Simulation summary

the reactant complex of the gas-phase protolysis SiH(N(CH3)2)3 + HCl → SiHCl(N(CH3)2)2 + HN(CH3)2 (2S+1 = 1) was studied in ωB97X-D3(BJ), where its H–N separation for the bond created by the reaction equals 1.14 Å and its H–N Mayer BO (bond made in the reaction) equals 0.60.